Simulation summary

When the (100) surface of Y2Si2O7 [Pnma] (ending in 2 O over Si, from the bulk band edges) is calculated with r2SCAN, the E_vac − E_VBM is 8.3 eV. We ran HSE06 on a (100)-oriented BaSn(PO4)2 surface [C2/m] (terminated by O over O, from the bulk band edges) and found that its E_vac − E_VBM is 9.9 eV. When the (100) surface of Y2CrS4 [Pca21] (ending in S over 2 S, from the bulk band edges) is calculated with HSE06, the E_vac − E_VBM is 5.5 eV. We ran HSE06 on a (20-1) slab of Zn2O(SO4) [C2/m] (terminated by O over 2 Zn, from the bulk band edges) and found that its E_vac − E_VBM is 9.0 eV. We ran r2SCAN on the (001) surface of YPO4 [P21/c] (ending in half a plane of O over Y, from the bulk band edges) and found that its E_vac − E_VBM is 7.9 eV. We ran r²SCAN+rVV10 on a (10-110)-oriented Ba4CaS5 surface [R-3m] (terminated by Ba4CaS5 over Ba4CaS5, from the bulk band edges) and found that its E_vac − E_VBM is 4.6 eV. When a (010)-oriented NaCuZr2F11 surface [P-1] (terminated by F over NaF and F, from the bulk band edges) is calculated with HSE06, the E_vac − E_VBM is 8.5 eV. We ran r2SCAN on a (110)-oriented andalusite-type Al2GeO5 surface (terminated by 2 O over a half layer of Al2Ge2O2 and O, from the bulk band edges) and found that its E_vac − E_VBM is 9.5 eV. When a (110)-oriented Ge3O4 surface [Pbam] (terminated by Ge over O, from the bulk band edges) is calculated with HSE06, the E_vac − E_VBM is 5.5 eV. When a (1110)-oriented Mg2HgZn2Se5 surface [I-4m2] (terminated by Mg2HgZn2Se5 over Mg2HgZn2Se5, from the bulk band edges) is calculated with HSE06, the E_vac − E_VBM is 6.1 eV. When the (021) surface of Cu2SiTe3 [Cc] (ending in Te over Cu, Te and Si, from the bulk band edges) is calculated with r²SCAN+rVV10, the E_vac − E_VBM is 4.4 eV. We ran r2SCAN on the (010) surface of HoWB4 [Pbam] (ending in B over B and Ho, from the bulk band edges) (remark: 4f levels left out) and found that its E_vac − E_VBM is 4.5 eV. We ran HSE06 on a (010)-oriented C8H12Li2N2O13 surface [P21/m] (terminated by HO2 (out of C2HO2) over 2 H, 2 C (out of C2HO2), O, O, O, 2 C, 3 H, Li2O3N2, 3 H, 2 C, O, O, O and C2HO2, from the bulk band edges) and found that its E_vac − E_VBM is 9.3 eV. When a (110)-oriented beta-zinc pyrovanadate surface (terminated by O over O and Zn, from the bulk band edges) is calculated with r2SCAN, the E_vac − E_VBM is 7.5 eV. When a (101)-oriented CaCrP2O7 surface [P-1] (terminated by a half layer of O over Cr, from the bulk band edges) is calculated with r²SCAN+U, the E_vac − E_VBM is 5.2 eV. When the (001) surface of V2P4S13 [P-1] (ending in P over S and 2 S, from the bulk band edges) is calculated with HSE06, the E_vac − E_VBM is 6.6 eV. We ran r2SCAN on a (001)-oriented dicesium sodium hexacyanocobaltate surface [P21/c] (terminated by N over a half layer of Cs and C, from the bulk band edges) and found that its E_vac − E_VBM is 6.8 eV. We ran HSE06 on a (100)-oriented Cd4Te3Se surface [Pmm2] (terminated by Cd2Te2 over Cd2TeSe, from the bulk band edges) and found that its E_vac − E_VBM is 5.8 eV. When a (110)-oriented FeC6H2O4N2·2H2O surface [P-1] (terminated by 2 H over O and FeC6H2O4N2, from the bulk band edges) is calculated with HSE06, the E_vac − E_VBM is 4.5 eV. We ran r²SCAN+U on a (01-12)-oriented WMoF6 surface [R-3] (terminated by 2 F over 2 F and WMo, from the bulk band edges) and found that its E_vac − E_VBM is 8.3 eV. When a (01-12)-oriented huntite-type yttrium gallium borate surface (terminated by O over GaBO (out of YGaB2O2), O and O, from the bulk band edges) is calculated with HSE06, the E_vac − E_VBM is 8.6 eV. We ran HSE06 on a (010)-oriented lithium hexatitanate surface [C2/m] (terminated by Li2Ti6O13 over Li2Ti6O13, from the bulk band edges) and found that its E_vac − E_VBM is 8.0 eV. When a (100)-oriented trirutile V2WO6 surface (terminated by 3 O over V2W, from the bulk band edges) is calculated with HSE06, the E_vac − E_VBM is 7.3 eV. When a (011)-oriented C13H10CdFNO5 surface [P-1] (terminated by O over 2 H, from the bulk band edges) is calculated with HSE06, the E_vac − E_VBM is 7.3 eV.